Computed values

We ran r2SCAN on a (001)-oriented surface of tetragonal cuprous oxide (I4₁/amd, tetragonal) (top layer Cu, then O) and found that its E_surf is 0.30 J m-2.
We ran r2SCAN on a (110)-oriented surface of monoclinic ClDyMoO₄ (C2/m, monoclinic) (top layer Cl, then O) and found that its E_surf is 0.50 J m-2.
We ran r2SCAN+rVV10 on a (101)-oriented surface of orthorhombic La₂OSe₂ (Pnma, orthorhombic) (top layer Se (out of LaSe), then La (out of LaSe) and Se) and found that its E_surf is 0.71 J m-2.
When a (001)-oriented surface of tetragonal B₄Ru₄Y (I4₁/acd, tetragonal) (top layer 2 B, then 2 Ru) is calculated with r2SCAN, the E_surf is 2.30 J m-2.
We ran r2SCAN on a (101̄)-oriented surface of monoclinic Ca₄GeN₄ (P2₁/c, monoclinic) (top layer Ge, then N) and found that its E_surf is 1.14 J m-2.
We ran r2SCAN+rVV10 on a (101)-oriented surface of tetragonal Se₄SnZn₂ (I4̄2m, tetragonal) (top layer Se, then Zn) and found that its E_surf is 0.45 J m-2.
When a (001)-oriented surface of monoclinic Cs₄O₄Pb (P2₁/c, monoclinic) (top layer 2 Cs, then O) is calculated with r2SCAN+rVV10, the E_surf is 0.34 J m-2.
We ran r2SCAN on a (102)-oriented surface of orthorhombic molybdenum disilicide (Pnma, orthorhombic) (top layer Si, then 2 Si) and found that its E_surf is 2.13 J m-2.
We ran r2SCAN on a (111)-oriented surface of orthorhombic Nb₄Ti (Fmmm, orthorhombic) (top layer Nb, then Nb and Ti) and found that its E_surf is 2.38 J m-2.
We ran r2SCAN on a (111)-oriented surface of cubic Ce₃Ga (Pm3̄m, cubic) (top layer Ce₃Ga, then Ce₃Ga) and found that its E_surf is 1.01 J m-2.
We ran r2SCAN on a (100)-oriented surface of orthorhombic F₃K₂O₂V (Pnma, orthorhombic) (top layer 2 O, then K, F, V and KF) and found that its E_surf is 0.31 J m-2.
When a (100)-oriented surface of cubic Ag₄O₄STe (P2₁3, cubic) (top layer 2 O, then Ag) is calculated with r2SCAN, the E_surf is 0.33 J m-2.
When a (0001)-oriented surface of trigonal C₂In₃La₉ (P3̄m1, trigonal) (top layer La₃In, then C) is calculated with r2SCAN, the E_surf is 0.72 J m-2.
We ran r2SCAN on a (010)-oriented surface of monoclinic SSc₂Se₂ (C2/m, monoclinic) (top layer ScSe₂, then Sc₂S₂) and found that its E_surf is 0.47 J m-2.
When a (110)-oriented surface of eta-manganese(II) nitride (top layer Mn₃N₂, then Mn₃N₂) is calculated with r2SCAN, the E_surf is 1.01 J m-2.
When a (101̄0)-oriented surface of hexagonal Rb₂Se₂ (P6̄2m, hexagonal) (top layer Rb, then 2 Se, Rb and Rb₂Se₂) is calculated with r2SCAN+rVV10, the E_surf is 0.38 J m-2.